Calculated properties

r2SCAN+rVV10 predicts that K4AgPu3Se8 (R-3m, No. 166) has an electronic density of states N(EF) with SO coupling of 0.74 per eV per atom. r²SCAN predicts that Sr2MgPd3Sn4 (P-4m2, No. 115) has an absorption cross section per particle volume (C_abs/V) for a small sphere immersed in water, 400 to 700 nm of 33 μm²/μm³ and an absorption cross section per particle volume (C_abs/V) for a small sphere immersed in water, 700 to 1350 nm of 5.6 μm²/μm³. r²SCAN gives SrCuGaAl (R3m, No. 160) a modulus of the copper nuclear quadrupole coupling e²Qq/h of 11.1 MHz, a highest ν_NQR(Cu) of 5.56 MHz, an EFG Vzz (Ga) of 2.13 ×10²¹ V/m², an EFG asymmetry parameter η at the Ga site of 0.00, a modulus of the gallium nuclear quadrupole coupling e²Qq/h of 8.82 MHz and a highest ν_NQR(Ga) of 4.41 MHz. r2SCAN+rVV10 predicts that RaSn3S4 (Pm, No. 6) has an enthalpy of formation of -0.95 eV per atom.